Simulation summary

Q: What does PBE+D3(BJ) give for Ag4BrClI2 (space group I4mm) (remark: doubtful: the cell and its end members may not have kept one structure)?
A: The alloy formation enthalpy from the P4mm parent compounds Ag2ClI and Ag2BrI is 3.651 meV per atom.